Calculated properties

Calculations on Fe2PtPd in P4/mmm (FM state) with PBE yield a density of states within about 0.4 eV of the Fermi energy of 0.751 states/eV per atom, a degree of spin polarisation around EF of -52.08 % and a maximum local spin moment of 2.939 μ_B. Calculations on MnPt6Ni5 in P4/mmm with vdW-DF-cx yield a density of states within about 0.4 eV of the Fermi energy of 1.414 states/eV per atom, a degree of spin polarisation around EF of -35.44 % and a maximum local spin moment of 3.738 μ_B. Calculations on ordered GeS1.25Se0.5Te0.25 in Cm (constrained to the Sn4S5Se2Te lattice) with PBE yield a density of states within about 0.4 eV of the Fermi energy of 0.417 states/eV per atom. Calculations on Pt3Ni4Ge3Si in P3m1 with PBEsol yield a density of states within about 0.4 eV of the Fermi energy of 0.443 states/eV per atom.